DFT (PBEsol) predicts that a substitutional tin dopant in rhodium metal (1 of 27 replaced) has a substitution energy E_sub of -0.59 eV.

r2SCAN meta-GGA gives substitutional palladium on the germanium site in thortveitite-type scandium pyrogermanate (space group C2/m, No. 12) (1 of 6 replaced) (remark: doubtful: two programs disagree under PBEsol) a substitution energy E_sub of 6.13 eV.

PET-OMat-S (machine-learned potential) predicts that substitutional chlorine on the sulfur site (site 2 of 4) in ZrSn₃S₆Te₂ (space group Cm, No. 8) (1 of 12 replaced) has a substitution energy E_sub of -0.99 eV.

r²SCAN+D4+SOC predicts that substitutional arsenic on the selenium site in InSbSe₂ (space group R3̄m, No. 166) (1 of 14 replaced) (remark: doubtful: it includes the strain energy of another functional's geometry) has a substitution energy E_sub of 0.50 eV.

DFT-LDA predicts that substitutional indium on the platinum site in fluorite-type platinum dialuminide (1 of 16 replaced) (remark: doubtful: it includes the strain energy of another functional's geometry) has a substitution energy E_sub of 2.89 eV.

DFT (PBEsol) gives S substituting for P in CuAl3P2Se2 (space group P-4m2) (1 in 8) a substitution energy E_sub of 0.34 eV.

PET-OMat-S (machine-learned potential) gives substitutional palladium on the rhodium site in LaRhC₂ (space group P4₁, No. 76) (1 of 8 replaced) a substitution energy E_sub of 0.40 eV.

r²SCAN+rVV10 predicts that Zn substituting for Bi in MgBi2O6 (space group P42/mnm) (1 in 8) has a substitution energy E_sub of 4.24 eV.

r²SCAN+SOC gives substitutional yttrium on the thorium site (4-fold site) in thorium(IV) nitride (space group R3̄m, No. 166) (1 of 21 replaced) (remark: doubtful: it includes the strain energy of another functional's geometry) a substitution energy E_sub of 1.37 eV.

PET-OMat-S (machine-learned potential) gives substitutional zinc on the tin site in Nb₆IrSn (space group Pm3̄, No. 200) (1 of 4 replaced) a substitution energy E_sub of 0.50 eV.

PET-OMat-S (machine-learned potential) predicts that substitutional yttrium on the zirconium site (14-fold site) in Zr₃Pt₅ (space group P4/mmm, No. 123) (1 of 12 replaced) has a substitution energy E_sub of 0.05 eV.

BLYP gives substitutional hafnium on the lutetium site in Lu₄NiGa₁₂ (space group Im3̄m, No. 229) (1 of 8 replaced) (remark: doubtful: it includes the strain energy of another functional's geometry) a substitution energy E_sub of 1.03 eV.

mBEEF predicts that substitutional bismuth on the germanium site in tantalum digermanide (space group P3₂12, No. 153) (1 of 18 replaced) (remark: doubtful: it includes the strain energy of another functional's geometry) has a substitution energy E_sub of 2.13 eV.

DFT-LDA predicts that Ga substituting for Ge (next to 2 S and 4 Se) in Sn2Ge2SSe7 (space group Pm) (1 in 4) (remark: doubtful: it includes the strain energy of another functional's geometry) has a substitution energy E_sub of -0.35 eV.

r²SCAN+SOC gives substitutional zirconium on the calcium site in CaRuZn (space group C2/m, No. 12) (1 of 12 replaced) (remark: doubtful: it includes the strain energy of another functional's geometry) a substitution energy E_sub of -0.15 eV.

PET-MAD-S 1.6 (machine-learned potential) gives substitutional yttrium on the lanthanum site in La₂ScPd₄Sb₃ (space group C222, No. 21) (1 of 6 replaced) a substitution energy E_sub of 0.50 eV.

HSE06 hybrid DFT gives As substituting for Sn (site 3 of 3) in AuCu7Sn8 (space group P2/m) (1 in 16) a substitution energy E_sub of 0.30 eV.

DFT (PBEsol) predicts that Br substituting for S (site 1 of 3) in LiBa2AlS4 (space group P21/m) (1 in 16) has a substitution energy E_sub of 1.01 eV.

r2SCAN meta-GGA gives substitutional cadmium on the copper site in Ag₂CuVTe₄ (space group P4̄2m, No. 111) (1 of 4 replaced) a substitution energy E_sub of 0.05 eV.

r2SCAN meta-GGA predicts that substitutional cadmium on the indium site (site 2 of 3) in In₃Al₃P₅As (space group P1, No. 1) (1 of 6 replaced) has a substitution energy E_sub of 1.26 eV.

r2SCAN meta-GGA gives substitutional aluminum on the nickel site (site 1 of 2) in HfTaNi₆ (space group P6̄m2, No. 187) (1 of 18 replaced) a substitution energy E_sub of 0.33 eV.

r2SCAN meta-GGA gives substitutional gold on the tantalum site in cubic Laves phase TaCr₂ (1 of 8 replaced) a substitution energy E_sub of 1.24 eV.

rev-vdW-DF2 gives substitutional hafnium on the bismuth site (site 2 of 2) in ordered BiOCl₀.₅Br₀.₅ (space group P4mm, No. 99) (1 of 8 replaced) a substitution energy E_sub of -3.29 eV.

MACE-MPA-0 (machine-learned potential) gives substitutional zinc on the copper site (site 4 of 4) in Co₂PtCu₄Al₃ (space group P3m1, No. 156) (1 of 12 replaced) a substitution energy E_sub of -0.26 eV.